First-principles data

Compound	Symmetry	System	Method	Computed smallest direct gap [eV]
KNbO3	P4mm	+5.4% shear strain between [110] and [001]	r²SCAN0	5.516